{"formula": "Mg6Se4TeS", "sg": "No. 8", "xc": "DFT-HSE06", "remark": "doubtful: it includes the strain energy of another functional's geometry", "alloy formation enthalpy from the P3m1 parent compounds Mg3Se2Te and Mg3Se2S [meV atom⁻¹]": 2.684}